Simulation summary

| Crystal | Space group | System | Functional | Remark | ¹⁷⁷Hf Fermi contact hyperfine interaction [MHz] | Axial part (A∥ − A_iso)/2 of the ¹⁷⁷Hf hyperfine tensor [MHz] |
|---|---|---|---|---|---|---|
| monoclinic HfO2 | P2_1/c, monoclinic | N–Cu complex (N_O–Cu_i), charge -1, spin 1/2, on the O site with 4 Hf at a mean 2.20 Å, about C1 symmetry, nucleus: Hf with 7 O at 2.07 to 2.29 Å and 1 Cu at 2.68 Å, 2.68 Å from the atom with the most spin | DD-PBE0 on HSE06 geometries | hardly checked against measurements for such a metal; this charge is never the stable one; the orbital term is left out, and may be large; the isotropic part lacks core polarization | 37.7 | 8.32 |